{"formula": "Mg₂SiB₄₈C₂", "sg": "#21", "xc": "r2SCAN", "mean atomic volume [Å³ per atom]": 7.5}
{"formula": "Ba₂WS₅", "sg": "#14", "xc": "r2SCAN", "mean atomic volume [Å³ per atom]": 31.5}
{"formula": "Sr₂YSnN₃", "sg": "#11", "xc": "r2SCAN", "mean atomic volume [Å³ per atom]": 19.0}
{"formula": "Ba₄CoS₅", "sg": "#11", "xc": "r2SCAN", "mean atomic volume [Å³ per atom]": 29.2}
{"formula": "MgMn₃CoNi₃", "sg": "#47", "xc": "r2SCAN", "mean atomic volume [Å³ per atom]": 12.4}
{"formula": "NiZrSnO₆", "sg": "#33", "xc": "r2SCAN+U+rVV10", "mean atomic volume [Å³ per atom]": 10.6}
{"formula": "Sr₂WO₄S", "sg": "#2", "xc": "r2SCAN", "mean atomic volume [Å³ per atom]": 18.2}
{"formula": "RuO₃", "sg": "#74", "xc": "r2SCAN+rVV10", "mean atomic volume [Å³ per atom]": 13.1}